First-principles data

formula & case & method & Wiberg index of the scissile Ti–N bond to the leaving group \\
\hline
intermediate of HF-mediated Ti-N bond scission in Ti(OH)$_3$-NHTi(OH)$_3$ (cluster model of the surface oxide on Ti nitride) in water & 3 further explicit waters, etchant at 1 mol/L, a path on which the metal first binds the new group; at this point: with the bond whole and a new group other than water on the metal & ωB97M-V/SMD//B3LYP-D4 & 0.45 \\